formula & system & functional & Mn–Cl bond distance [Å] & minimum Mn–O(H2O) bond distance [Å] & maximum Mn–O distance to coordinated water [Å] \\
\hline
[MnCl(H$_2$O)$_5$]⁺ cation in water & octahedral, sextet & B3LYP-D4/C-PCM with no outer waters & 2.417 & 2.240 & 2.262 \\